zinc-blende SiC, chromium incorporated on the silicon sublattice, 3C polytype, charge +1, spin 1/2, about D2d symmetry, nucleus: C with 4 Si at 1.88 to 1.89 Å, 3.62 Å from the atom with the most spin, mean of 4 alike / PBEsol on HSE06 geometries / ¹³C Fermi contact term a: -0.84 MHz / axial component b of the carbon-13 hyperfine tensor (A∥ = a + 2b): -0.10 MHz / net spin within the atom's Voronoi cell: -0.005 electrons
cubic diamond (C), aluminum at a substitutional site complexed with oxygen at a substitutional site, charge 0, spin 1/2, about Cs symmetry, nucleus: C with 3 C at 1.48 to 1.50 Å, with the most spin / PBEsol on HSE06 geometries / ¹³C Fermi contact term a: 102 MHz / axial component b of the carbon-13 hyperfine tensor (A∥ = a + 2b): 70.0 MHz / net spin within the atom's Voronoi cell: 0.594 electrons